Computed values

Compound	Symmetry	System	Method	Remark	Result
In-Ga-O in the amorphous phase (In:Ga at. ratio 1:2)	-	Ga atom (with a share of the trapped electrons; neighbours O at 1.84, 1.89 and 2.00 Å; nearest metal Ga at 2.47 Å; 1.57 Å from the defect) at an O vacancy (charge 0; the missing O was bonded to 2 Ga; nearest metals Ga at 1.6 Å, Ga at 1.7 Å, Ga at 2.6 Å, In at 3.3 Å and In at 3.5 Å)	LAK ΔSCF on r2SCAN geometries	not checked against measurements; a learned potential made the glass	core-level Ga 2p binding-energy shift (relative to its element's mean in the defect-free film) -0.30 eV
zinc-blende GaAs	F-43m	interstitial W, net spin 2 μB at charge +2 and 1 μB at charge +1	r2SCAN + one-dimensional multiphonon theory with HSE06 coupling	from an extrapolated curve; other routes probably dominate; such values missed their lab check badly, and real capture can be far faster	direct multiphonon capture cross-section at 300 K (electron capture at charge +2) 7.5e-22 cm²
β-N4Si3	-	Ti–vacancy defect pair (Ti_Si–V_N), N site surrounded by 3 Si atoms averaging 1.73 Å away, m_tot(q = +3) = 0 μB, m_tot(q = +2) = 1 μB, q = +3 not in its ground-state configuration	HISS	one charge is never the lowest (negative U); such values missed their lab check	vertical emission energy if radiative (electron capture at charge +3) 4.99 eV; vertical photoionization energy (hole release from charge +3) 1.64 eV
F⁻-assisted Si–Ge bond oxidation by H2O2 in water for the SiH(OH)2-GeH3 cluster model of SiGe	-	3 additional explicit water molecules, 1 M preassociated etchant, stepwise oxidation	ωB97M-V/SMD//B3LYP-D4	this method missed its lab check; in ωB97M-V/SMD it lies below a neighboring minimum, so is no barrier from that side	Gibbs energy of the second transition state relative to the separated reactants (Si-Ge breaks, 25 °C) 15.7 kJ/mol
m-HfO2	-	H–O defect pair (H_i–O_i), spin magnetic moments of 1 and 0 μB in charge states +2 and +1, respectively, metastable in charge state +1	DD-r2SCAN	the pair isn't bound at some charges; one charge is only metastable	transition level above valence band (+2/+1) 1.26 eV; transition level below conduction band (+2/+1) 5.32 eV
N vacancy near the amorphous Al2O3/amorphous Si3N4 interface	-	d = 4.1 Å from interface 2 into a-Si3N4, local coordination 2 × Si	HISS	one site in one model; the same calculation in HSE06 missed its lab check	effective correlation energy U (charge 0) 0.22 eV
gas-phase oxidative addition of CH4 to MoI4 to form MoH(CH3)I4	-	-	PBE0-D3(BJ)//ωB97X-D3(BJ)	the same calculation in ωB97M-V missed its lab check on activation energies	activation enthalpy at 298 K (from separated reactants, singlet path) 196.3 kJ/mol
bare Mo(110)	-	band of the symmetric Mo-Si stretch of SiH bonded to four Mo (one mode per cell) at the reacting site after the step SiH3* → SiH2* + H* (earlier: SiH4 dissociates at its bond to H), 1.1 nm² cell	r2SCAN+rVV10	the product may have lower forms	mean length of the stretching bonds 2.599 Å; Cartesian force constant between the bond's two atoms (along the bond) 4.9 eV/Å²
reaction Si2H6* → 2 SiH3* on Si-terminated tetragonal WSi2(112) precovered with 4.8 CH3 per nm²	-	surface cell area 1.24 nm²	optB88-vdW//rev-vdW-DF2	not checked against measurements	reaction energy (each species adsorbed separately) 0.11 eV
TaN	P-62m	Fe on Ta's site, the lowest of the inequivalent sites, rich limits set by the pure elements or spontaneous vacancies, ignoring other compounds	PBEsol on r2SCAN geometries	not checked against measurements; may not be converged with the cell's size	solution energy (Ta-rich, Fe from bulk Fe) 2.54 eV; solution energy (N-rich, Fe from bulk Fe) -0.15 eV
cubic AlSc	Pm-3m	vacancy-mediated Ru diffusion, on the Al sublattice, in a pair with one Al vacancy	RPBE on r2SCAN geometries	not checked against measurements	solute-vacancy binding energy (positive if they attract) 0.12 eV
baddeleyite (O2Zr)	-	La–N defect pair (La_Zr–N_O), global-minimum configuration found for each charge state	DD-r2SCAN	not checked against measurements	lowest principal value of the elastic dipole (positive if it expands the crystal) (charge 0) 11.3 eV; middle principal value of the elastic dipole (positive if it expands the crystal) (charge 0) 18.8 eV; highest principal value of the elastic dipole (positive if it expands the crystal) (charge 0) 27.7 eV